Task: estimate the r2SCAN+rVV10//rev-vdW-DF2 result for the elementary step SiF$_{2}$N(CH$_{3}$)$_{2}$* → SiFN(CH$_{3}$)$_{2}$* + F* at the Co/Si-terminated (110) surface of CoSi$_{2}$ (remark: not checked against measurements; the surface itself rearranges).
Answer: ΔE of reaction with adsorbates at infinite separation 0.71 eV

Q: What does ωB97X-D3(BJ) give for the reactant complex of the gas-phase abstraction Ti(CH3CH(CH3)O)4 + H → Ti(CH3CH(CH3)O)3(CH3C(CH3)O) + H2 (doublet)?
A: The scissile C–H bond distance is 1.11 Å, the MBO of the C–H bond that breaks in the reaction is 0.93, the hydrogen–hydrogen distance for the bond formed by the reaction is 3.84 Å and the MBO(H–H) for the bond made in the reaction is 0.00.

Task: estimate the G0W0@ωB97X-D3(BJ)//ωB97X-D3(BJ) result for gaseous V(NCO)4 (name: tetrakis(isocyanato)vanadium) (remark: not checked against measurements).
Answer: binding energy of occupied level 13, counted from the highest, with levels of like energy grouped 29.0 eV and binding energy of occupied level 14, counted from the highest, with levels of like energy grouped 34.4 eV

Task: estimate the r2SCAN on r2SCAN+rVV10 geometries result for a C atom (in C9H21O3Ti; bonded to 3 H and C; one of 6 alike) of the adsorbed product of the step O-H* + Ti(OiPr)4 → O-Ti(OiPr)3* + iPrOH on chlorinated α-Al$_{2}$O$_{3}$ (0001), terminal Cl at 5.1 nm⁻², bridging OH at 5.1 nm⁻² (coverage 0.73 per nm²) (remark: the product may have lower forms).
Answer: C Bader charge (ground state) 0.01 e, C Bader charge (core-hole state, incl. hole charge) -1.12 e, number of electrons gained by the adsorbate on core-hole formation from Bader analysis, which overestimates the charge transfer 0.15 and max–min spread in initial-state C 1s chemical shifts among like atoms 0.47 eV

Q: What does LC-ωPBE-D3(BJ)/SMD//B3LYP-D4 give for the reaction of the HF$_{2}$⁻ anion with Sc(OH)F(H$_{2}$O)–OSc(OH)$_{2}$(H$_{2}$O) (model compound for Sc$_{2}$O$_{3}$) that cleaves the Sc–O linkage in water (3 further explicit waters, etchant at 1 mol/L, a path on which the metal first binds the new group) (remark: this method missed its lab check; in ωB97M-V/SMD it lies below a neighboring minimum, so is no barrier from that side; includes the metal's uptake of water; the metal may hold too few waters; forms with a further bridge, which can be much lower, were left out)?
A: The ΔG‡ of TS3 (step with 2 H transfers) with respect to the separated reactants at 25 °C is -100.5 kJ/mol.

Q: What does HSE06 (relaxed in HSE06) + transition-state theory with r2SCAN prefactors give for interstitial H in amorphous SnO2 (mean over sites) (remark: a learned potential made the glass; not checked against measurements; only 6 of 18 sites gave a value; in r2SCAN it would probably ionise first at some sites)?
A: The log10 of the hop rate (s⁻¹) for the lowest-barrier H jump between metal atoms, charge state -1, 100 °C is 2.0, the log10 of the hop rate (s⁻¹) for the lowest-barrier H jump between metal atoms, charge state -1, 250 °C is 5.0 and the log10 of the hop rate (s⁻¹) for the lowest-barrier H jump between metal atoms, charge state -1, 400 °C is 6.7.

Q: What does rev-vdW-DF2//r2SCAN+rVV10 give for the etch step (*O)2Si(OH)2 + HF(g) → (*O)SiF(OH)2 + *OH (HF breaking the Si-O back bond) on OH-terminated a-SiO$_{2}$, 4.1 OH/nm² (at a site where one Si atom starts bonded to O at 1.60, O at 1.63, O at 1.64, O at 1.64 Å, 1.45 nm² cell) (remark: r2SCAN+rVV10 missed its lab check on barriers; one patch of a glass that a learned potential made; one site of one small amorphous model; the surface is metastable, as it has a lower form)?
A: The activation energy from the adsorbed state is 1.19 eV and the reverse activation barrier, E$_{a}$,rev is 0.92 eV.

Task: estimate the LC-ωPBE-D3(BJ)/SMD//B3LYP-D4 result for the aqueous-phase reaction between SiF$_{3}$(NHCH$_{3}$) and H$_{2}$O forming CH$_{3}$(NH$_{2}$) and SiF$_{3}$(OH) (undissociated molecules at 1 mol/L in pure water, no explicit solvent) (remark: checked against only a few measurements).
Answer: Gibbs free energy change for the reaction at 25 °C -33.9 kJ/mol